Simulation summary

Compound  Space group  Case  Theory  Remark  Result  experiment
Sc3Rh4Zn  R-3m  scandium-site lutetium (14-fold site), 1 out of 12  r2SCAN+D3(BJ)-ATM  doubtful: the k-mesh, or the interpolation on it, may be too coarse  density of states within about 0.4 eV of the Fermi energy 0.302 states/eV per atom  -
Ca2AuGa  P4/mmm  neutral gallium vacancy defect, 32-atom supercell  r2SCAN meta-GGA  -  mean radial shift ⟨Δr⟩ of the defect's first neighbours (negative if inward) 0.005 Å; largest displacement of a host atom 0.023 Å  -
Rh7Co2  P-31m  (0001) slab, 12.8 Å thick layer  PBEsol+DMFT  not the ground state  largest local d moment surviving at long times in the paramagnet 1.132 μ_B; maximum short-time (τ = 0) d-shell moment 1.788 μ_B; quasi-particle mass in units of the bare band mass 1.844  -
InAl3As4  P3m1  neutral antisite aluminum on the indium sublattice, 32-atom supercell  r2SCAN meta-GGA  -  mean radial shift ⟨Δr⟩ of the defect's first neighbours (negative if inward) -0.129 Å; largest displacement of a host atom 0.154 Å  -
Ta2Pd4Ag2Hg  Cm  -  GGA-PBEsol  -  mean bond length at the Hg site for 12-fold coordination 2.872 Å; mean bond length at the Ag site for 12-fold coordination 2.825 Å  -
VRh  Cmmm  (100) slab, 8.6 Å thick layer  PET-OMat-S (machine-learned potential)  -  surface energy per unit area 2.60 J/m²  -
Zr2Hf2S6TeSe  Cm  -  rev-vdW-DF2  -  cell volume per atom 23.7 Å^3/atom  -
CoAu3Al6  P3m1  -  MACE-MPA-0 (machine-learned potential)  -  elastic stiffness coefficient c44 47.24 GPa; Poisson's ratio from the Hill-averaged bulk and shear moduli 0.341; polycrystalline longitudinal sound velocity 4.676 km/s; polycrystalline transverse sound velocity 2.298 km/s; elastic-constant Debye temperature T_D 301.7 K  -
Cd2HgTe3  Cc  mercury-site lead, 1 out of 6  r2SCAN+rVV10+SOC  doubtful: it includes the strain energy of another functional's geometry  energy of substitution 0.37 eV  -
TiSn4Se10  C2/m  -  rVV10  -  K_0 36 GPa  -
InAl3As2Sb2  R3m  (11-20) slab, 4.3 Å thick layer  DFT-LDA  doubtful: it includes the strain energy of another functional's geometry  surface energy per unit area 0.59 J/m²  -
MgMoF5  C2/c  neutral Mg-on-Mo antisite, 28-atom cell  r2SCAN meta-GGA  not the ground state  total spin moment per cell 8 μ_B; maximum spin magnetic moment on a single atom 1.927 μ_B  -
SrSn2Te3  Pmc21  (110) slab, 12.1 Å thick layer  GGA-PBEsol  -  surface energy per unit area 0.37 J/m²  -
ZrPdSi  P-62m  -  GGA-PBEsol  without LO-TO splitting  maximum zone-center phonon frequency (no LO-TO splitting) 363 cm^-1  -
La2ZrO5  Cmcm  neutral lanthanum vacancy defect, 32-atom supercell, referenced to the pure elements  AM05  doubtful: it includes the strain energy of another functional's geometry  formation energy 11.77 eV  -
Hg2CuTi-type Mn2CoGe  -  manganese-site magnesium (next to 4 Ge and 4 Mn), 1 out of 16  GGA-PBEsol  doubtful  energy of substitution 1.29 eV  -
Zr4PtCu  P4/mmm  (110) surface, 9.3 Å film  r2SCAN+SOC  doubtful: it includes the strain energy of another functional's geometry  surface energy per unit area 1.79 J/m²  -
RuPt  C2/m  platinum-site palladium, 1 out of 18  GGA-PBEsol  -  energy of substitution 0.05 eV  -
Zn2SiO4  I-42d  zinc-site carbon, 1 out of 8  r2SCAN meta-GGA  -  calculated widest gap in the density of states around E_F 1.795 eV; calculated energy gap between occupied and unoccupied states 1.795 eV  undoped Zn2SiO4 (willemite, R-3): band gap = 5.4 eV
monoclinic WP2  -  (010) slab, 7.9 Å thick layer  GGA-PBEsol  -  density of states within about 0.2 eV of the Fermi energy 0.528 states/eV per atom  -
HfWMo2Si8  Cmmm  neutral molybdenum vacancy defect, 24-atom supercell  BLYP  -  density of states within about 0.4 eV of the Fermi energy 0.316 states/eV per atom  -
SrMgPt2Zn  I-4m2  -  r2SCAN+SOC  -  density of states within about 0.4 eV of the Fermi energy 0.341 states/eV per atom  -
Ba6FeCoC8  P-1  -  HSE12  -  net magnetic moment μ 0.08 Bohr magnetons per atom  -
Mg2MnI4Br2  C2/m  -  SCAN+rVV10  -  calculated band-gap energy 2.47 eV  -